Simulation summary

At the PBEsol level, a slab cut parallel to the (001) plane of iron monoboride (about 7 Å thick, with Al for the outermost B) shows a mean density of states in a window of roughly ±0.2 eV centred on EF of 0.672 states/eV per atom, a spin polarization near the Fermi level of -41.84 % and a maximum atom-resolved spin moment of 1.680 μB. At the WC level, Si₃GeSn₂ [P3m1, #156] shows a mean density of states in a window of roughly ±0.2 eV centred on EF of 0.230 states/eV per atom. At the AM05 level, the (110) surface of In2TeSe [P4/mmm] (6.1 Å film) shows a mean density of states in a window of roughly ±0.2 eV centred on EF of 0.392 states/eV per atom. According to r2SCAN, the (001) surface of AuO2 [I41/amd] (4.7 Å film) has a mean density of states in a window of roughly ±0.2 eV centred on EF of 1.428 states/eV per atom. According to PBE, the (100) surface of TiTaS2 [Imm2] (9.8 Å film) has a mean density of states in a window of roughly ±0.2 eV centred on EF of 0.935 states/eV per atom. According to PBE, the (110) surface of ScHfCu2 [P4/mmm] (9.0 Å film) has a mean density of states in a window of roughly ±0.2 eV centred on EF of 1.085 states/eV per atom. At the r2SCAN level, the (311) surface of ThB6 [Pm-3m] (6.2 Å film) shows a mean density of states in a window of roughly ±0.2 eV centred on EF of 0.281 states/eV per atom. At the PBE level, the (100) surface of RuB2-type osmium diboride (4.3 Å film) shows a mean density of states in a window of roughly ±0.2 eV centred on EF of 0.428 states/eV per atom. At the PBE level, PdSn₄ [Ccce, #68] shows a mean density of states in a window of roughly ±0.2 eV centred on EF of 0.336 states/eV per atom. At the r2SCAN level, the (100) surface of PtPdSi [I4̄m2, #119] (12.1 Å film) (remark: doubtful) shows a mean density of states in a window of roughly ±0.2 eV centred on EF of 0.294 states/eV per atom. At the LDA level, the (010) surface of NbWCN [Cm, #8] (4.4 Å film) shows a mean density of states in a window of roughly ±0.2 eV centred on EF of 0.821 states/eV per atom. At the r2SCAN level, TiNbCu₂ [P2/m, #10] shows a mean density of states in a window of roughly ±0.2 eV centred on EF of 0.763 states/eV per atom. At the r²SCAN+SOC level, the (112̄0) surface of WC-type niobium nitride (8.8 Å film) shows a mean density of states in a window of roughly ±0.2 eV centred on EF of 0.537 states/eV per atom. At the r2SCAN level, the (010) surface of ScNb2VB4 [Amm2] (6.6 Å film) shows a mean density of states in a window of roughly ±0.2 eV centred on EF of 0.615 states/eV per atom. According to PBE+D3(BJ), an ultrathin sheet of iron(II) sulfide [P4/nmm, #129] (5 layers) (remark: doubtful) has a mean density of states in a window of roughly ±0.2 eV centred on EF of 0.515 states/eV per atom. At the LDA (VWN) level, L12 TaCo3 [Pm-3m] shows a mean density of states in a window of roughly ±0.2 eV centred on EF of 0.997 states/eV per atom and an average Fermi velocity of 2.592 10⁵ m/s. According to r2SCAN, LaRu₂Si₂ [I4/mmm, #139] has a mean density of states in a window of roughly ±0.2 eV centred on EF of 0.408 states/eV per atom. At the PBE level, the (110) surface of lithium [Im3̄m, #229] (14.6 Å film) shows a mean density of states in a window of roughly ±0.2 eV centred on EF of 0.507 states/eV per atom. According to PBE, ordered Ta₀.₅Nb₀.₅As₀.₅P₀.₅ [Imm2, #44] has a mean density of states in a window of roughly ±0.2 eV centred on EF of 0.150 states/eV per atom and an average Fermi velocity of 3.314 10⁵ m/s. According to PBEsol, the (100) surface of ScBS₃ [I4̄m2, #119] (5.1 Å film) has a mean density of states in a window of roughly ±0.2 eV centred on EF of 0.201 states/eV per atom. At the AM05 level, the (100) surface of Ni2GeSi [Pmn21] (5.1 Å film) shows a mean density of states in a window of roughly ±0.2 eV centred on EF of 0.533 states/eV per atom. According to WC, HfPdBi [I4mm, #107] has a mean density of states in a window of roughly ±0.2 eV centred on EF of 0.480 states/eV per atom and an average Fermi velocity of 5.345 10⁵ m/s. At the LDA level, the (11-20) surface of RhCu [P-6m2] (8.0 Å film) shows a mean density of states in a window of roughly ±0.2 eV centred on EF of 1.362 states/eV per atom and a maximum atom-resolved spin moment of 0.000 μB. According to PW91, a slab cut parallel to the (100) plane of ordered W₀.₅Mo₀.₅Si₂ (about 8 Å thick ({001} on the underlying tetragonal axes), with Al for the outermost Si) has a mean density of states in a window of roughly ±0.2 eV centred on EF of 0.746 states/eV per atom.